Simulation summary

| compound | case | functional | remark | result |
|---|---|---|---|---|
| Al-terminated RuAl(100) surface with one Al atom at 5.8 Å depth replaced by Sb | - | r²SCAN+rVV10 on rescaled rev-vdW-DF2 geometries | the same calculation in rev-vdW-DF2 missed its lab check on pure metals | ΔE for host + SbH3(g) → host with Sb in place of one Al + 3/2 H2(g) + Al(s) -0.40 eV |
| Hf in place of one Ti atom 1.3 Å below the Al-terminated γ-TiAl(110) surface | indices of the four-atom cell | rev-vdW-DF2 | this method missed its lab check on pure metals | substitutional formation energy E_form (Hf supplied by solid hafnium, Ti removed to solid titanium) 0.14 eV; ΔE_seg (this site minus the equivalent site at 4.2 Å depth) -0.09 eV |